## CoCp(CO)2 adsorbed on Co/Si-terminated CoSi2(110)
rev-vdW-DF2 results
longest C-O bond length within the adsorbate: 1.17 Å

## Mo(CO)2 adsorbed on Mo/N-terminated β-Mo2N(001)
rev-vdW-DF2 results
remark: the surface itself rearranges
longest C-O bond length within the adsorbate: 1.40 Å

## Co(CH2CCH2)(CO)3/Co(0001) adsorption system
rev-vdW-DF2 results
longest C-O bond length within the adsorbate: 1.24 Å

## W(CO)5* on Si-terminated t-WSi2(112)
rev-vdW-DF2 results
longest C-O bond length within the adsorbate: 1.45 Å

## Ru(acac)3 adsorbed on O-precovered Ru(0001) (5.0 O/nm²), 1.59 nm² cell, acac: acetylacetonate
rev-vdW-DF2 results
longest C-O bond length within the adsorbate: 1.42 Å

## Cu(CH3N(CH3)CH2C(CH3)O)(dmap) adsorbed on Al-terminated θ-CuAl2(001), dmap: 1-dimethylamino-2-propoxide
rev-vdW-DF2 results
remark: a bond is so stretched that an adsorbate may be little more than its pieces; some starts fell apart, so it may be short-lived
longest C-O bond length within the adsorbate: 1.50 Å
longest C-N bond length within the adsorbate: 1.51 Å
Cu-N bond length within the adsorbate: 2.12 Å

## Al(acac)Cl adsorbed on Al/Ir-terminated IrAl(110), acac: acetylacetonate
rev-vdW-DF2 results
longest C-O bond length within the adsorbate: 1.46 Å
Al-Cl bond length within the adsorbate: 2.12 Å

## Ti(CH3CH(CH3)O)4(NH2) adsorbed on N/Ti-terminated TiN(100)
rev-vdW-DF2 results
longest C-O bond length within the adsorbate: 1.43 Å
Ti-N bond length within the adsorbate: 2.12 Å

## Sc(acac)2 adsorbed on Sc/Si-terminated ScSi(010) (axes c < a < b), acac: acetylacetonate
rev-vdW-DF2 results
remark: the program warned about an electronic state
longest C-O bond length within the adsorbate: 1.43 Å
longest Sc-C bond length within the adsorbate: 2.40 Å

## Ir(CH2CCH2)(CO)3 adsorbate on IrSi(011) with Si termination, indexed with axes b < a < c
rev-vdW-DF2 results
longest C-O bond length within the adsorbate: 1.19 Å

## Al(acac)Cl2 fragment (acac = acetylacetonate) on the Al/Ni-terminated NiAl(110) surface, acac: acetylacetonate
rev-vdW-DF2 results
longest C-O bond length within the adsorbate: 1.32 Å
longest Al-Cl bond length within the adsorbate: 2.47 Å

## Ti(CH3CH(CH2)O)(CH3CH(CH3)O) adsorbed on Si/Ti-terminated C54-TiSi2(131) (axes a < b < c)
rev-vdW-DF2 results
longest C-O bond length within the adsorbate: 1.46 Å

## Rh(C2H4)2(acac) adsorbed on Rh(211) precovered with 11.2 B per nm², 1.78 nm² cell, acac: acetylacetonate
rev-vdW-DF2 results
longest C-O bond length within the adsorbate: 1.38 Å

## Rh(cyclo[CCHCHCHCH])(CO)2 adsorbed on Si-terminated MnP-type RhSi(011) (axes b < a < c)
rev-vdW-DF2 results
longest C-O bond length within the adsorbate: 1.18 Å

## CH3C(O)2N adsorbed on Cu(111)
rev-vdW-DF2 results
remark: some starts fell apart, so it may be short-lived
longest C-O bond length within the adsorbate: 1.46 Å